Simulation summary

1. aqueous cleavage of the Sn-O bond of Sn(CH3)(OH)2-OSn(OH)2CH3 (a cluster model of a tin-oxo resist) by H2O2 (keeping its O-O bond), with 3 extra explicit water molecules and 1 M etchant, route where the new group first attaches to the metal: LC-ωPBE-D3(BJ)/SMD//B3LYP-D4 (remark: this method missed its lab check; the metal has fewer neighbors than in many solids, so may react far more easily than its film; the metal may hold too few waters; ωB97M-V's barriers on metals are below measured ones; forms with a further bridge, which can be much lower, were left out) Gibbs energy barrier at 25 °C (largest rise from the reactants or any minimum reached first) 15.7 kJ/mol, log10 of the Eyring rate per bond in s⁻¹ (25 °C, 1 mol/L of etchant) 10.0
2. Si₂Cl₆(ads) → SiCl₂SiCl₃(ads) + Cl(ads) on Si-terminated NbSi₂(101̄2), CH₃O-precovered at 3.9 nm⁻², 1.53 nm² surface supercell: harmonic transition-state theory on r2SCAN+rVV10//rev-vdW-DF2 (remark: the same calculation in rev-vdW-DF2 missed its lab check on clean surfaces' barriers; the layer rearranges into a higher form than its reference, and a lower one may exist; any barrier to entering the layer is left out; may be too fast, as any rise to the separated fragments isn't counted) log10 of the reaction probability per collision from the gas (300 °C, if the layer doesn't block it) -4.4